Computed values

| compound | space group | case | method | remark | result |
|---|---|---|---|---|---|
| Co3 Fe1 Mn1 Pt3 | P4mm | - | SCAN | - | total magnetic moment per atom 1.61 Bohr magnetons per atom |
| hexagonal WC | - | - | DFT-HSE06 | doubtful: it includes the strain energy of another functional's geometry | E − E(P4/nmm) -506.9 meV per atom |
| BaWP3 | C2/m | - | DFT-PBEsol | - | electronic DOS in a window of about ±0.2 eV centered on the Fermi energy 0.359 states/eV per atom |
| Ca1 K2 Se4 Ti1 | P-1 | P-1 order | DFT-HSE06 | - | calculated energy band gap 1.85 eV |
| C1 Sc1 Se1 Y1 | P63mc | - | OFR2 | - | E_form -1.34 eV atom⁻¹ |
| Al1 Ba2 O1 Sr1 | P4/mmm | on the lattice of Ba2SrInO | LAK | - | calculated energy band gap 0.00 eV |
| Ge2 Ir1 La1 Mg1 | I-4m2 | +2.4% uniaxial strain along [001] | PET-MAD-S 1.6 (machine-learned potential) | - | strain energy per atom 2.087 meV per atom; uniaxial stress (+ tensile, − compressive) 1.462 GPa |
| Mg2HfGa | P4/mmm | - | DFT-r2SCAN | - | atomic volume 19.0 A^3/atom |
| In3GaP2Sb2 | Cm | - | PET-MAD-S 1.6+D3(BJ) (machine-learned potential) | - | VRH shear modulus G 27.80 GPa; Hill Young's modulus E_H 71.43 GPa; ν (Hill average) 0.285; hardness (Vickers, empirical estimate) 4.198 GPa; polycrystalline longitudinal sound velocity 4.165 km s⁻¹; isotropic aggregate V_S 2.286 km s⁻¹ |
| LuRuZn4 | F-43m | - | PET-OMAD-S (machine-learned potential) | - | minimum optical phonon frequency ω_min at the Γ point (imaginary modes negative) 82.06 cm^-1 |
| HfWO4 | P4/nmm | -1% biaxial strain in the (001) plane | DFT-PBEsol | - | electronic DOS in a window of about ±0.4 eV centered on the Fermi energy 0.712 states/eV per atom; strain energy per atom 4.599 meV per atom; average in-plane normal stress (+ tensile, − compressive) -6.373 GPa |
| O9 Pb1 Ti4 | C2 | - | DFT-PBEsol | - | minimum optical phonon frequency ω_min at the Γ point (imaginary modes negative) 52.33 cm^-1; average high-frequency dielectric constant 5.451; orientationally averaged refractive index in the long-wavelength limit 2.335 |
| Fe1 Nb3 Zr1 | R3m | - | PET-OMat-S (machine-learned potential) | - | atomic volume 17.4 A^3/atom |
| Te2 Tl1 Tm1 | R-3m | - | LDA+U | not the ground state | total magnetic moment per atom 0.33 Bohr magnetons per atom |
| As1 Ba2 Ge2 P3 | C2 | +1.6% uniaxial strain along [001] | PET-OMat-S (machine-learned potential) | - | atomic volume 27.3 A^3/atom |
| pyrite-type PbO2 | - | - | PET-OMat-S (machine-learned potential) | - | VRH shear modulus G 55.72 GPa; Hill Young's modulus E_H 146.1 GPa; elastic constant C11 192.1 GPa; elastic constant C12 97.23 GPa; elastic constant C44 62.04 GPa; ν (Hill average) 0.311 |
| Al2 Cd1 Zr1 | P4/mmm | on the lattice of ZrGaAl2 | HSEsol+SOC | - | bulk modulus B 149 GPa |
| Co1 Cu1 Pd1 Pt1 | F-43m | - | DFT-PBEsol | - | E_form 0.03 eV atom⁻¹ |
| Ge2 Ru1 Ta5 | P-4m2 | - | MACE-MPA-0 (machine-learned potential) | - | atomic volume 16.2 A^3/atom |
| SnV2S2Se4 | C2/m | - | rVV10 | - | atomic volume 21.7 A^3/atom |
| Pt6In | R-3 | - | DFT-r2SCAN | - | E_form -0.08 eV atom⁻¹ |
| Al7 N1 Sb6 | I-4m2 | - | MACE-MPA-0 (machine-learned potential) | - | E_form -0.12 eV atom⁻¹ |
| Sn3Se2Te4 | P-6m2 | - | rVV10 | - | atomic volume 32.3 A^3/atom |
| Ba1 Ca1 Mn1 O4 | I4mm | +1.5% uniaxial strain along [001], other dimensions held | r2SCANh | - | calculated energy band gap 1.84 eV |